According to r2SCAN, the tetragonal TaNi3Pt4 (112) surface (I4/mmm) has a work function of 4.87 eV.

According to r2SCAN, scheelite-type HfSiO4 (I41/a) has a density of 7.71 g/cm³, an energy above competing phases of 71 meV/atom and a cohesive energy of 7.11 eV/atom. Experiment gives it a density of 7.76 g/cm³ (scheelite type).